formula	space group	system	method	remark	result
LuYO2F2	R3m	-	an estimate of Ce³⁺'s light (r2SCAN+U ΔSCF and a learned potential's force constants)	-	predicted Stokes shift ΔS of the Ce³⁺ activator 0.19 eV; predicted full width at half maximum of each of the two Ce³⁺ emission sub-bands at room temperature 188 meV
(0001)-oriented Ba2RhCu surface	P63/mmc	-	r²SCAN	on (0001), next to Ba, Cu and Rh	r²SCAN barrier height ΔE‡ for dissociating adsorbed N2 1.99 eV; r²SCAN barrier height E_b for dissociative chemisorption of gaseous N2 1.80 eV; final-state energy for N2 dissociation onto adjacent sites (r2SCAN) 1.60 eV; transition-state (TS) energy for N2 splitting at the r2SCAN level 1.797 eV
RhMo7Se16	P1	-	HSE06	-	theoretical band-gap energy 0.7 eV
Y3MnNi8	R3m	-	r²SCAN	-	largest site-resolved magnetic moment 3.55 μ_B; saturation magnetization 0.34 T; absolute spin polarisation at the Fermi level 41 %; energy by which FM order is favored over the best competing order 10 meV per magnetic atom
(11-20)-oriented PtTl surface	P63/mmc	-	RPBE	-	E_vac − E_F 4.3 eV
Ca5Bi3O	I4/mcm	-	r2SCAN+rVV10	-	volumetric mass density 5.54 g/cm^3; signed distance to the hull of all other phases (positive above) 19 meV/atom; E_coh 3.95 eV per atom; total DOS at the Fermi energy 0.31 per eV per atom
(112)-oriented Nb4CoSi surface	P4/mcc	non-spin-polarized	r²SCAN	-	E_vac − E_F 4.1 eV
LaIn3S6	P21/m	-	DD-r2SCANH with spin-orbit coupling	-	theoretical band-gap energy 2.3 eV
(011)-oriented Ti2ON2 surface	P1	-	r²SCAN	about 0.9 eV less on a face of like energy; a learned potential puts a cut that couldn't be used 0.44 J/m² lower	χ (semilocal DFT) 4.74 eV; IE (semilocal DFT) 6.11 eV
Ba3Sb2O8	R-3m	-	r²SCAN	-	enthalpy of formation -2.3 eV per atom
Sb2Se3	P-3m1	-	r2SCAN+rVV10	-	G-modulus 18 GPa; tensile modulus 45 GPa
Fe7Ni5	Cmmm	-	r²SCAN	-	compression modulus 187 GPa
Ba4CaMgSi8B4O28	Cm	(001) surface	r²SCAN	-	surface energy per unit area 1.2 J m⁻²
La3Pt4Zn7	C2/m	-	r²SCAN	-	volumetric mass density 10.25 g/cm^3; signed distance to the hull of all other phases (positive above) 23 meV/atom; E_coh 3.98 eV per atom; total DOS at the Fermi energy 0.51 per eV per atom
(110)-oriented RbGaTe2 surface	I4/mcm	-	the study of adsorption in HSE06 (starting from r2SCAN's structures)	-	E_ads of CO (HSE06) -0.14 eV
Na5Sn2	R-3m	-	r²SCAN	-	G-modulus 12 GPa; tensile modulus 29 GPa
IrZn15	P-6m2	Be_{i} center	r²SCAN	sensitive to the k-mesh, for that concentration alone	Be binding energy (one added atom) -1.57 eV
(201)-oriented Ta5W surface	C2/m	-	r2SCAN+rVV10	-	surface energy per unit area 3.2 J m⁻²
Nb2V2C3	C2/m	interstitial C	r²SCAN	-	C binding energy (one added atom) -0.64 eV; relaxation volume Ω_rel of an interstitial carbon atom 3.3 Å3; difference in total cell magnetic moment (with minus without one interstitial C atom) 0.00 μ_B
SrMg2N2	P-3m1	-	the study of doping limits (r2SCAN+rVV10, against HSE06's band edges)	-	n-type doping limit below the conduction band minimum 0.11 eV; p-type doping limit relative to the valence band maximum 0.32 eV
Bi2Nb3S6	P63/mcm	-	r2SCAN+rVV10	-	minimum site-exchange energy of two unlike atoms 7.25 eV
rubidium tetraselenotungstate (Rb2WSe4)	Pnma	(010)-oriented surface	r2SCAN+rVV10	-	surface energy per unit area 0.2 J m⁻²
Li2NiSn3O8	R-3m	Va_{O} (q = 0) center	r2SCAN+U	-	net magnetic moment of the vacancy supercell relative to the pristine supercell 0.00 μ_B
In11TiW12O48	Cmmm	-	HSE06	-	enthalpy of formation -1.9 eV per atom
Mg2Ag6Ga	P-62m	-	r2SCAN+rVV10	-	volumetric mass density 8.33 g/cm^3; signed distance to the hull of all other phases (positive above) 34 meV/atom; E_coh 2.93 eV per atom; total DOS at the Fermi energy 0.23 per eV per atom
MgAlCrS4	Imma	-	HSE06	-	enthalpy of formation -1.3 eV per atom
Ti3Zn3O	Fd-3m	-	r2SCAN+rVV10	-	mean atomic volume 13 Å³/atom
Ba3AlSb3	Cmce	-	r²SCAN	-	enthalpy of formation -1.1 eV per atom
(001)-oriented SrLaPtAs2 surface	C2/m	-	the study of adsorption in HSE06 (starting from r2SCAN's structures)	-	H adsorption energy (HSE06) 0.30 eV; S adsorption energy (HSE06) -1.303 eV; E_ads(H) − E_ads(S) (HSE06) 1.60 eV
Al32GeSi15Te16	P-4	-	HSEsol	-	net spin moment 0.0 μ_B/atom
TiSnO4	P-421m	-	r²SCAN	-	compression modulus 219 GPa
baddeleyite-type tantalum oxynitride	-	-	r²SCAN	-	depth of the hole polaron level 0.72 eV; energy gain upon hole self-trapping 0.07 eV